Calculated properties

compound & symmetry & case & theory & remark & result \\
\hline
Zn$_{2}$AgRu & #123 & - & r2SCAN+SOC & - & electronic DOS in a window of about ±0.2 eV centered on the Fermi energy 0.370 states/eV per atom; mean Fermi velocity ⟨v$_{F}$⟩ 4.773 10⁵ m/s \\
AuAgNa$_{2}$Te$_{2}$ & #187 & - & N12 & - & electronic DOS in a window of about ±0.2 eV centered on the Fermi energy 0.029 states/eV per atom; shear modulus (VRH average) 11.60 GPa; polycrystalline Young's modulus (Hill) 31.02 GPa; C11 89.19 GPa; C12 60.16 GPa; C13 11.44 GPa \\
VW$_{2}$B$_{4}$ & #71 & - & SOGGA & - & electronic DOS in a window of about ±0.2 eV centered on the Fermi energy 0.381 states/eV per atom \\
half-Heusler PtMgSb & #216 & - & GGA-PBEsol & - & electronic DOS in a window of about ±0.2 eV centered on the Fermi energy 0.413 states/eV per atom; mean Fermi velocity ⟨v$_{F}$⟩ 8.052 10⁵ m/s \\
Al$_{2}$TaTi & #47 & - & GGA-PBEsol & - & electronic DOS in a window of about ±0.2 eV centered on the Fermi energy 0.643 states/eV per atom; mean Fermi velocity ⟨v$_{F}$⟩ 4.169 10⁵ m/s; shear modulus (VRH average) 71.17 GPa; polycrystalline Young's modulus (Hill) 183.2 GPa; Poisson's ratio (Voigt–Reuss–Hill average) 0.287; v$_{L}$ (polycrystal) 5.704 km s⁻¹ \\
TlAu$_{5}$ & #65 & - & HISS & - & electronic DOS in a window of about ±0.2 eV centered on the Fermi energy 0.234 states/eV per atom \\
Pt$_{2}$ZrSSe$_{5}$ & #156 & - & r²SCAN & - & electronic DOS in a window of about ±0.2 eV centered on the Fermi energy 0.100 states/eV per atom \\
AlPdIrZr & #216 & - & r²SCAN & - & electronic DOS in a window of about ±0.2 eV centered on the Fermi energy 0.526 states/eV per atom; mean Fermi velocity ⟨v$_{F}$⟩ 4.822 10⁵ m/s; direction-averaged Drude plasma frequency 4.673 eV; directionally averaged resistivity–mean free path product 12.07 10⁻¹⁶ Ω m² \\
HfSnS3Te & P3m1 & - & r²SCAN & - & electronic DOS in a window of about ±0.2 eV centered on the Fermi energy 0.228 states/eV per atom \\
InAu2Sb & R-3m & +2.4% uniaxial strain along [1-100] & DFT-LDA & doubtful: it relaxed to a cell whose proportions differ from the given one's by over 8% & electronic DOS in a window of about ±0.2 eV centered on the Fermi energy 0.421 states/eV per atom; mean Fermi velocity ⟨v$_{F}$⟩ 11.05 10⁵ m/s; ΔE vs. the undeformed cell 2.708 meV atom⁻¹; axial stress under uniaxial loading (tensile positive) -1.069 GPa \\
Nb$_{3}$Se$_{2}$Te$_{4}$ & #156 & P = 1 GPa & HSE & - & electronic DOS in a window of about ±0.2 eV centered on the Fermi energy 0.813 states/eV per atom \\
mercury telluride (HgTe) & #194 & - & MS0 & - & electronic DOS in a window of about ±0.2 eV centered on the Fermi energy 0.415 states/eV per atom; mean Fermi velocity ⟨v$_{F}$⟩ 7.425 10⁵ m/s \\
CaLa2Ga3 & P4/mmm & -2.4% uniaxial strain along [001] & DFT-LDA & - & electronic DOS in a window of about ±0.2 eV centered on the Fermi energy 0.762 states/eV per atom \\
Nb$_{2}$PdSe$_{6}$ & #12 & lattice parameters set to PdNb$_{2}$S$_{6}$ values & r2SCAN+rVV10 & - & electronic DOS in a window of about ±0.2 eV centered on the Fermi energy 0.189 states/eV per atom \\
Nb2Ru2CN & Pm & - & vdW-DF-cx & - & electronic DOS in a window of about ±0.2 eV centered on the Fermi energy 0.584 states/eV per atom \\
Sc$_{2}$Si$_{3}$ & #44 & lattice parameters set to Y$_{2}$Si$_{3}$ values & GGA-PBEsol & - & electronic DOS in a window of about ±0.2 eV centered on the Fermi energy 0.451 states/eV per atom; direction-averaged Drude plasma frequency 2.688 eV; directionally averaged resistivity–mean free path product 27.54 10⁻¹⁶ Ω m² \\
ZnCuHf & #71 & - & BLYP & - & electronic DOS in a window of about ±0.2 eV centered on the Fermi energy 0.765 states/eV per atom \\
Ta2MoC2Si & I4mm & - & optB86b-vdW & - & electronic DOS in a window of about ±0.2 eV centered on the Fermi energy 0.490 states/eV per atom \\
CuPdRb$_{2}$F$_{6}$ & #225 & lattice parameters set to Rb$_{2}$PdAgF$_{6}$ values & BLYP & - & electronic DOS in a window of about ±0.2 eV centered on the Fermi energy 0.408 states/eV per atom; maximum atom-resolved spin moment 0.000 Bohr magnetons \\
A15 vanadium-gallium & - & (001) plane strained biaxially by +1.5% & DFT-LDA & - & electronic DOS in a window of about ±0.2 eV centered on the Fermi energy 1.596 states/eV per atom; ΔE vs. the undeformed cell 0.759 meV atom⁻¹; average in-plane stress (σ$_{xx}$ + σ$_{yy}$)/2 (tensile > 0) 1.783 GPa \\
In$_{4}$GeS$_{3}$ & #139 & - & r2SCAN+rVV10 & - & electronic DOS in a window of about ±0.2 eV centered on the Fermi energy 0.250 states/eV per atom \\
SnTi$_{3}$ & #59 & - & DFT-LDA & - & electronic DOS in a window of about ±0.2 eV centered on the Fermi energy 1.100 states/eV per atom \\
TiZr2Al & I4/mmm & on the lattice of ScZr2Al & r²SCAN & - & electronic DOS in a window of about ±0.2 eV centered on the Fermi energy 0.925 states/eV per atom; mean Fermi velocity ⟨v$_{F}$⟩ 2.930 10⁵ m/s; direction-averaged Drude plasma frequency 3.480 eV; in-plane Drude plasma frequency 3.917 eV; ω$_{p}$ ∥ c 2.377 eV; directionally averaged resistivity–mean free path product 14.88 10⁻¹⁶ Ω m² \\
GaZr$_{4}$Si & #97 & - & HSE & - & electronic DOS in a window of about ±0.2 eV centered on the Fermi energy 0.617 states/eV per atom \\
Al$_{3}$ZnRu$_{2}$ & #65 & - & LAK & - & electronic DOS in a window of about ±0.2 eV centered on the Fermi energy 0.329 states/eV per atom \\
CuIr$_{2}$Hf & #123 & - & DFT-LDA & - & electronic DOS in a window of about ±0.2 eV centered on the Fermi energy 0.769 states/eV per atom; mean Fermi velocity ⟨v$_{F}$⟩ 3.256 10⁵ m/s; shear modulus (VRH average) 118.9 GPa; polycrystalline Young's modulus (Hill) 310.6 GPa; C11 389.8 GPa; C12 192.2 GPa \\
niobium monotelluride (NbTe) & #187 & - & optB88-vdW & - & electronic DOS in a window of about ±0.2 eV centered on the Fermi energy 0.766 states/eV per atom; mean Fermi velocity ⟨v$_{F}$⟩ 4.065 10⁵ m/s \\
TiNbTa$_{2}$N$_{4}$ & #25 & - & HSEsol & - & electronic DOS in a window of about ±0.2 eV centered on the Fermi energy 0.358 states/eV per atom \\
V$_{2}$W$_{5}$Nb & #139 & - & r2SCAN+SOC & - & electronic DOS in a window of about ±0.2 eV centered on the Fermi energy 0.526 states/eV per atom \\
Rh5Cd & P4/mmm & +1.2% uniaxial strain along [110] & HSEsol & - & electronic DOS in a window of about ±0.2 eV centered on the Fermi energy 0.868 states/eV per atom; ΔE vs. the undeformed cell 1.600 meV atom⁻¹; axial stress under uniaxial loading (tensile positive) 3.136 GPa \\
Al$_{2}$RhTi & #99 & lattice parameters set to TiAgAl$_{2}$ values & GGA-PBEsol & - & electronic DOS in a window of about ±0.2 eV centered on the Fermi energy 0.748 states/eV per atom; mean Fermi velocity ⟨v$_{F}$⟩ 2.619 10⁵ m/s \\
Hf4AuZnN2 & P-6m2 & - & r2SCAN+SOC & - & electronic DOS in a window of about ±0.2 eV centered on the Fermi energy 0.382 states/eV per atom \\